[r2SCAN+rVV10] a single P adatom on bare NiSi(010), in the setting Pnma, whose b is the shortest axis (remark: this method missed its lab check on barriers; probably depends on the cell's size; the thin slab distorts; the surface is metastable, as it has a lower form): lowest hopping diffusion barrier = 0.895 eV, activation energy for surface diffusion by hopping, second-lowest-barrier direction = 1.387 eV
[r2SCAN meta-GGA] baddeleyite (zirconium oxide), vacancy-Ti pair (V_O–Ti_Zr), lowest formation energy configuration for each q (remark: not checked against measurements): ε(+/0) − Ev = 3.46 eV, d(ET − EV)/dp, +1/0 level = 6 meV/GPa, pressure coefficient of the energy separation from the (+1/0) level up to the CBM = -5 meV/GPa
[optB88-vdW//rev-vdW-DF2] reaction SiHCl3* → SiHCl2* + Cl* on Si-terminated PtSi(011) (axes b < a < c) precovered with 6.3 Cl per nm², slab cell with a surface area of 1.58 nm² (remark: not checked against measurements; the layer rearranges into a higher form than its reference, and a lower one may exist): ΔE of reaction with adsorbates at infinite separation = 0.81 eV
[DFT (PBEsol)] pristine InP(110), band of the C-H stretch of CH3 bonded to N (the higher in wavenumber of 2 such; one mode per cell) at the reacting site after the step SiMe3(NMe2) → SiMe3* + NMe2*, 1.5 nm² per periodic cell (remark: not checked against measurements; the product may have lower forms; rough, from few k-points): IR band intensity per simulation cell (sum over both field directions parallel to the surface) = 6.0 km/mol
[r2SCAN with half a core hole] amorphous InGaZnO4 (cooled at 270 K/ps), O atom (of a hydroxyl; neighbours Ga at 1.88 Å (which has 4 O), In at 2.24 Å (6 O), Zn at 2.25 Å (5 O); H at 1.001 Å; 1.0 Å from the defect) at interstitial H (charge +1; as a hydroxyl; nearest metals Ga at 2.3 Å, Ga at 2.7 Å, Zn at 2.7 Å, In at 2.8 Å and Zn at 3.0 Å) (remark: such values missed their lab check; a learned potential made the glass): E_onset(with defect) − E_onset(without defect) for the same atom's O K-edge absorption = 2.12 eV, O K-edge absorption centroid shift relative to the same atom without the defect = 1.37 eV
[binary-encounter-Bethe (BEB) theory on G0W0 levels//ωB97X-D3(BJ)] gaseous SiH2Et2, name: diethylsilane (remark: this method missed its lab check): maximum total electron ionization cross section σ_max = 16.4 Å²
[r2SCAN+rVV10] a 5-atom Mg cluster on bare Si(100), with buckled dimers (p(2×2)), lowest heaped or upright form (remark: an atom lies within the surface): shortest Mg-Mg internuclear distance in the cluster = 2.89 angstrom, shortest bond length to surface Si = 2.57 angstrom, cluster-projected net spin moment, Hirshfeld scheme = 0.5 μB, adhesion energy relative to the free cluster frozen in its supported geometry (positive = bound) = 7.94 eV
[DD-r2SCAN] 4H-carborundum, vacancy-S pair (V_C–S_C), hh configuration (hexagonal C site + hexagonal C site), total magnetic moment 1 μB for q = +1 and 0 μB for q = 0: ε(+/0) − Ev = 1.81 eV, Ec − ε(+/0) = 1.69 eV
[PBEsol on r2SCAN+rVV10 geometries] Zn on the Al site at the 180° domain boundary on the (10-10) plane in wurtzite AlN, zigzag-type IDB*, defect charge state -1, defect coverage of one per 185 Å² of wall, planar wall displacement (remark: not checked against measurements; uncorrected for its images' field, which can attract the wall): energy barrier for the DW to step through the point defect, easy direction of motion = 5.226 eV, Eb (wall step through the defect, harder direction) = 5.441 eV, overall energy barrier for the domain wall to pass the defect, easier direction = 5.676 eV, ΔE_barrier for the DW to pass the defect, overall, harder direction = 5.700 eV
[r2SCAN ΔSCF on r2SCAN+rVV10 geometries] TiN(111), with a full layer of NH in the places of the next N, C atom (in C6H18N3Ti; bonded to 3 H and C; one of 2 alike) of the adsorbed product of the step N-Ti(NEtMe)3* + NH3 → N-Ti(NH2)(NEtMe)2* + HNEtMe (earlier: Ti(NEtMe)4 binds at N-H and loses NEtMe as HNEtMe), coverage 1.08 per nm² (remark: its lab check passed, but had no case like this; an idealized termination; the product may have lower forms; the hole is probably overscreened in this small cell; a charge-transfer final state, so the main line may lie higher): BE(C 1s) relative to the Fermi edge with single-line experimental calibration = 285.92 eV
[HSE06 ΔSCF on r2SCAN+rVV10 geometries] beta-Ga₂O₃ (010) (clean surface), surface Ga atom (bonded to 3 O, and to N of the adsorbate; 0.2 Å below the adsorbate-free surface's top heavy atom; one of 3 alike) beside intact adsorbed HfCp(NMe2)3, adsorbed at an areal density of 0.73/nm² (remark: its lab check passed, but had no case like this; the surface is metastable, as it has a lower form; partly dissociated, with a bond stretched by over 18%; its calibration, in a metal, may not carry over; a bond of the surface opens): binding energy Eb of the gallium 2p3/2 level with respect to the vacuum level of the surface without adsorbates (calibrated to one measured line) = 1123.07 eV
[HSE06-D3(BJ)//r2SCAN+rVV10] otherwise H-covered Si(110), reaction PH2* + H* → PH* + H2(g) (elimination from an adsorbed fragment; the group's H leaves with the other site's H) at two bonded surface atoms (Ge-PH2 and Ge-H), 1.25 nm² cell (remark: not checked against measurements): barrier height ΔE‡ = 2.16 eV, overall barrier height including desorption, max(Ej − Ei) over all states i and later states j = 2.16 eV